Task: estimate the DFT-PBEsol result for the (001) face of clinopyroxene CoGeO3 (film thickness 9.9 Å).
Answer: surface energy σ 1.11 J/m2

Task: estimate the SevenNet-l3i5 (machine-learned potential) result for the (010) surface of FeAsTe (P21/c) (6.0 Å film).
Answer: surface energy σ 0.86 J/m2

Task: estimate the DFT-r2SCAN result for the (100) face of tetragonal scandium zirconium silicide ScZrSi (P4/nmm) (film thickness 12.0 Å).
Answer: surface energy σ 1.63 J/m2

Task: estimate the DFT-PBEsol result for the (100) face of tetragonal In4GaAs2Sb3 (I-4m2) (film thickness 4.4 Å).
Answer: surface energy σ 0.41 J/m2

Q: What does PET-OMat-S (machine-learned potential) give for the (010) face of monoclinic AuSnSbTe3 (P21/m) (film thickness 4.3 Å)?
A: The surface energy σ is 0.12 J/m2.

Q: What does mBEEF give for the (11-20) face of trigonal Ba-Mg-Au-Al compound BaMgAu2Al2 (P-3m1) (film thickness 6.7 Å) (remark: doubtful: it includes the strain energy of another functional's geometry)?
A: The surface energy σ is 0.89 J/m2.

Q: What does HISS give for the (311) face of cubic Pt-Al compound Pt3Al (Pm-3m) (film thickness 4.7 Å) (remark: doubtful: it includes the strain energy of another functional's geometry)?
A: The surface energy σ is 2.07 J/m2.

Q: What does PET-OMat-S (machine-learned potential) give for the (100) face of tetragonal Fe-Rh-Ni compound FeRhNi2 (I4/mmm) (film thickness 5.3 Å)?
A: The surface energy σ is 2.32 J/m2.

Q: What does PET-MAD-S 1.6 (machine-learned potential) give for the (010) face of orthorhombic scandium sulfide Sc2S3 (Fddd) (film thickness 5.1 Å)?
A: The surface energy σ is 0.54 J/m2.

Q: What does DFT-PBEsol give for the (100) face of tetragonal cerium nickel antimonide CeNiSb2 (P4/nmm) (film thickness 13.0 Å)?
A: The surface energy σ is 1.08 J/m2.

Task: estimate the DFT-HSE06 result for the (11-20) face of rhombohedral KInSbH (R3m) (film thickness 9.1 Å).
Answer: surface energy σ 0.38 J/m2

Q: What does PBEsol+SOC give for the (11-20) face of hexagonal gadolinium copper germanide GdCuGe (P63/mmc) (film thickness 4.2 Å)?
A: The surface energy σ is 1.48 J/m2.